Calculated properties

Calculations on the Zr<sub>2</sub>Pd<sub>2</sub>GaBi(110) surface (#122) (top layer Zr<sub>2</sub>Pd<sub>2</sub>GaBi, then Zr<sub>2</sub>Pd<sub>2</sub>GaBi) with DFT (r2SCAN) yield a calculated surface band gap of 0.13 eV. With DFT (r2SCAN), we obtain for the BaSb<sub>2</sub>B<sub>4</sub>O<sub>12</sub>(10-1) surface (#15) (top layer half a plane of O, then half a plane of O, B, half a plane of O, O, O, half a plane of O and B) a calculated surface band gap of 2.95 eV. Calculations on the Ga<sub>2</sub>Si<sub>2</sub>O<sub>7</sub>(010) surface (#14) (top layer 2 O, then Ga) with DFT (r2SCAN) yield a calculated surface band gap of 3.60 eV. With r2SCAN+rVV10, we obtain for the Ge<sub>2</sub>TeSe(010) surface (#26) (top layer GeTe, then GeSe) a calculated surface band gap of 0.32 eV. With DFT (r2SCAN), we obtain for the (110) surface of MgP2O6 (C2/c) (ending in O over P) a calculated surface band gap of 5.46 eV. With DFT (r2SCAN), we obtain for the PbFCl-type NdSeF(101) surface (top layer Nd, then F) (remark: 4f levels left out) a calculated surface band gap of 1.37 eV. With DFT (r2SCAN), we obtain for the (100) surface of La2BiCuS5 (Pnma) (ending in S over Bi) a calculated surface band gap of 0.66 eV. With r2SCAN+rVV10, we obtain for the Sn<sub>2</sub>H<sub>3</sub>CPO<sub>3</sub>Cl<sub>2</sub>(01-1) surface (#2) (top layer SnH, then Cl) a calculated surface band gap of 3.74 eV. With DFT (r2SCAN), we obtain for the monoclinic lanthanum oxyorthosilicate(102) surface (top layer 2 O, then O) a calculated surface band gap of 4.28 eV. With DFT (r2SCAN), we obtain for the praseodymium oxytelluride(101) surface (#139) (top layer Pr, then O) (remark: 4f levels left out) a calculated surface band gap of 2.05 eV. Calculations on the Ta<sub>3</sub>O<sub>7</sub>F(010) surface (#65) (top layer O, then Ta) with DFT (r2SCAN) yield a calculated surface band gap of 2.52 eV. With DFT (r2SCAN), we obtain for the (101) surface of Ca5(AsO4)3F (P-1) (ending in half a plane of O over Ca, half a plane of O and O) a calculated surface band gap of 4.59 eV. With DFT (r2SCAN), we obtain for the lutetium titanate(001) surface (#12) (top layer half a plane of O, then Ti) a calculated surface band gap of 2.02 eV. With DFT (r2SCAN), we obtain for the DyZnPO(10-14) surface (#166) (top layer ZnO, then P) (remark: 4f levels left out) a calculated surface band gap of 1.52 eV. With DFT (r2SCAN), we obtain for the (01-11) surface of Pr2O2Se (P-3m1) (ending in O over Pr) (remark: 4f levels left out) a calculated surface band gap of 2.32 eV. Calculations on the NbS<sub>2</sub>F<sub>2</sub>(001) surface (#2) (top layer S, then SF<sub>2</sub>) with r2SCAN+rVV10 yield a calculated surface band gap of 1.77 eV. Calculations on the SrEr<sub>2</sub>O<sub>4</sub>(100) surface (#62) (top layer half a plane of Sr, then O) with DFT (r2SCAN) (remark: 4f levels left out) yield a calculated surface band gap of 2.64 eV. With DFT (r2SCAN), we obtain for the TaVO<sub>5</sub>(101) surface (#85) (top layer O, then half a plane of O and O) a calculated surface band gap of 2.17 eV. With r2SCAN+rVV10, we obtain for the rhenium dioxide trifluoride(100) surface (#14) (top layer F, then O) a calculated surface band gap of 4.10 eV. With DFT (r2SCAN), we obtain for the (010) surface of Sr2SnS5 (P21212) (ending in S over SrS) a calculated surface band gap of 1.36 eV. With DFT (r2SCAN), we obtain for the (110) face of koechlinite (Bi<sub>2</sub>MoO<sub>6</sub>) (top layer O, then BiO<sub>2</sub>) a calculated surface band gap of 2.24 eV. Calculations on the double perovskite lanthanum zinc titanate(001) surface (top layer half a plane of La<sub>2</sub>O<sub>2</sub>, then 2 O, ZnTi, 2 O and La<sub>2</sub>O<sub>2</sub>) with DFT (r2SCAN) yield a calculated surface band gap of 3.36 eV. With DFT (r2SCAN), we obtain for the (10-14) surface of Ba6SnNb4O18 (R-3m) (ending in BaO over Ba) a calculated surface band gap of 3.27 eV. Calculations on the C<sub>16</sub>H<sub>14</sub>CaN<sub>2</sub>O<sub>4</sub>(11-1) surface (#15) (top layer O (out of COH<sub>2</sub>), then H, half a plane of H, CH<sub>2</sub> (out of COH<sub>2</sub>) and C<sub>3</sub>OH) with r2SCAN+rVV10 yield a calculated surface band gap of 2.96 eV. With DFT (r2SCAN), we obtain for the tetragonal strontium magnesium molybdate(100) surface (top layer O, then O) a calculated surface band gap of 2.02 eV. Calculations on the cesium nickel chloride(11-20) surface (#194) (top layer half a plane of CsNiCl, then Cl) with r2SCAN+U+rVV10 yield a calculated surface band gap of 2.33 eV. Calculations on the (100) face of PbGaO(BO<sub>3</sub>) (#62) (top layer O (out of 3 O), then B, 2 O (out of 3 O) and O) with DFT (r2SCAN) yield a calculated surface band gap of 3.04 eV. Calculations on the (001) surface of Fe(BF4)F (C2/c) (ending in half a plane of Fe over F) with r2SCAN+U yield a calculated surface band gap of 3.33 eV. With r2SCAN+U, we obtain for the trirutile iron(II) tantalate(110) surface (top layer 2 O, then O) a calculated surface band gap of 1.23 eV. Calculations on the (11-20) surface of AuAlS2 (P63/mmc) (ending in AuAlS2 over AuAlS2) with DFT (r2SCAN) yield a calculated surface band gap of 1.97 eV. Calculations on the CuMg<sub>4</sub>O<sub>5</sub>(010) surface (#12) (top layer CuMg<sub>4</sub>O<sub>5</sub>, then CuMg<sub>4</sub>O<sub>5</sub>) with DFT (r2SCAN) yield a calculated surface band gap of 0.65 eV. Calculations on the K<sub>2</sub>CdCr<sub>2</sub>O<sub>8</sub>·2H<sub>2</sub>O(110) surface (#2) (top layer O, then O and H) with DFT (r2SCAN) yield a calculated surface band gap of 3.01 eV.